Calculated properties

## Pt3 Ti2 Zn1(100) surface (space group C2/m, monoclinic), film thickness 8.2 Å
r2SCAN results
DOS near E_F (about ±0.2 eV): 0.524 states/eV per atom
spin polarisation of the electronic states near the Fermi level: 20.08 %
largest local spin magnetic moment μ_spin: 0.605 Bohr magnetons

## Sc5SbSe5 (space group C2/m), (100) surface, 17.3 Å film
HSE06 results
DOS near E_F (about ±0.2 eV): 0.208 states/eV per atom

## C4 Nb2 Ti1 W1 (space group R3m, rhombohedral)
PBEsol results
DOS near E_F (about ±0.2 eV): 0.349 states/eV per atom
polycrystalline shear modulus in the Voigt-Reuss-Hill approximation: 214.3 GPa
VRH Young's modulus: 526.5 GPa
elastic stiffness c11: 599.5 GPa
elastic stiffness c12: 166.2 GPa
elastic stiffness c13: 205.1 GPa

## Ca2CuFeO3S, (100) film, about 8 Å thick, with Al for the outermost Fe
PBEsol results
DOS near E_F (about ±0.2 eV): 0.189 states/eV per atom
spin polarisation of the electronic states near the Fermi level: -60.24 %
largest local spin magnetic moment μ_spin: 2.876 Bohr magnetons

## Al2 Cu1 Ni2 Ti1 (space group Amm2, orthorhombic)
r2SCAN+rVV10 results
DOS near E_F (about ±0.2 eV): 0.664 states/eV per atom

## AuCu2Zn (space group I-4m2), (100) surface, 9.4 Å film
PBEsol results
remark: doubtful
DOS near E_F (about ±0.2 eV): 0.261 states/eV per atom

## Co1 Ir6 Ru5(001) surface (space group Immm, orthorhombic), film thickness 5.7 Å
r2SCAN results
remark: doubtful
DOS near E_F (about ±0.2 eV): 1.262 states/eV per atom
spin polarisation of the electronic states near the Fermi level: -14.42 %
largest local spin magnetic moment μ_spin: 2.061 Bohr magnetons

## Al1 Au1 (space group I4/mcm, tetragonal)
r2SCAN results
DOS near E_F (about ±0.2 eV): 0.296 states/eV per atom